DFT results

When H2 adsorbed on Al/Rh-terminated RhAl(110) precovered with 8.9 CH3 per nm² (1.01 nm² cell) is calculated with rev-vdW-DF2, the hydrogen–hydrogen bond length in the adsorbate is 0.75 Å.